Computed values

- clean W(110) single-crystal surface, ordered monolayer of the amine C8H19N (R-NH2 → RNH2*, R = octyl), 1-molecule cell, 3.54 molecules/nm²: rev-vdW-DF2 no. of gauche bonds in tails 0 per cell, avg. no. of bonds to substrate 1 per molecule, adsorbate nitrogen to surface tungsten bond length 2.30 Å
- gas-phase proton-transfer reaction NiCl$_2$ + HCOOH → Ni(HCOO)Cl + HCl: transition-state theory with Eckart tunneling on r²SCAN-D4//ωB97X-D3(BJ) (remark: the same calculation in ωB97M-V missed its lab check on rates; overstated, as the saddle lies below the reactants) decadic logarithm of the reaction rate constant in cm³ per molecule per second at 100 °C in the high-pressure limit -10.4, decadic logarithm of the reaction rate constant in cm³ per molecule per second at 200 °C in the high-pressure limit -10.4, decadic logarithm of the reaction rate constant in cm³ per molecule per second at 300 °C in the high-pressure limit -10.7, decadic logarithm of the reaction rate constant in cm³ per molecule per second at 400 °C in the high-pressure limit -11.0
- Cl occupying the oxygen site in underdense a-InGaZnO$_4$ (ρ = 5.53 g cm⁻³), for E$_F$ at the conduction band minimum and ½Cl$_2$ and ½O$_2$ reservoirs, at the oxygen site formerly bound to gallium at 1.81 and 1.90 Å and indium at 2.14 Å: HISS (remark: a learned potential made the glass; not checked against measurements; one site in one model) E$_f$ (q = +1) 1.99 eV
- breaking of the Si-O bond in a cluster model of SiO$_2$, Si(OH)$_3$-OSi(OH)$_3$, on reaction with HF$_2$⁻ in the aqueous phase, no further explicit waters, etchant at 1 mol/L, associative path: ωB97M-V/C-PCM//B3LYP-D4 (remark: this method missed its lab check; with so few waters the separated reactants lie too high, so the etchant seems too reactive) Gibbs free energy of association of the separated reactants into the reactant complex at 25 °C -18.5 kJ/mol, activation free energy from the separated reactants to the first transition state (Si–F bond formation) at 25 °C 16.2 kJ/mol, ΔG$_{IM}$ relative to the sum of the isolated reactants (adduct intermediate, T = 25 °C) 0.8 kJ/mol, free-energy change from the separated reactants to the second transition state (Si–O bond scission accompanied by hydrogen transfer) at 25 °C 25.2 kJ/mol, relative Gibbs energy of the post-reaction complex (25 °C, separated reactants as zero) -2.4 kJ/mol